Calculated properties

CoSi<sub>2</sub> thermal ALD with alternating Co(CH<sub>2</sub>CHCH<sub>2</sub>)(CO)<sub>3</sub> and SiH<sub>3</sub>Cl pulses, Co(CH<sub>2</sub>CHCH<sub>2</sub>)(CO)<sub>3</sub> first, on CoSi<sub>2</sub>(110) with mixed Co–Si termination, doses: 10 Pa for 2 s then 100 Pa for 10 s, with 5 s purges
functional: a mean-field microkinetic model on optB88-vdW//rev-vdW-DF2 (worse than guessing on published processes)
remark: this model missed its lab check; the model has no sink for the precursor's carbon, so any that stays limits growth; saturation is unsure, as dense layers rebuild the surface; no growth of CoSi2, with solid C favoured; that may be false, as this functional puts deposition too far uphill; not yet steady
net areal density of Co atoms added per cycle at 400 °C: 0.027 atoms/nm²
net areal density of Si atoms added per cycle at 400 °C: 0.054 atoms/nm²

cobalt thermal ALD on Co(0001), metal precursor Co<sub>2</sub>(CO)<sub>8</sub>, co-reactant 1,3-C6H8 (1,3-cyclohexadiene), doses: 10 Pa for 2 s then 100 Pa for 10 s, with 5 s purges, chd: 1,3-cyclohexadiene
functional: a mean-field microkinetic model on r²SCAN+rVV10//rev-vdW-DF2 (worse than guessing on published processes)
remark: this model missed its lab check; the model has no sink for the precursor's carbon, so any that stays limits growth; saturation is unsure, as dense layers rebuild the surface; unlimited, CVD-like growth from an endless supply of gas, with solid C favoured
net areal density of Co atoms added per cycle at 100 °C: 72 atoms/nm²
net areal density of Co atoms added per cycle at 200 °C: 32000 atoms/nm²
net areal density of Co atoms added per cycle at 300 °C: 170000 atoms/nm²
net areal density of Co atoms added per cycle at 400 °C: 160000 atoms/nm²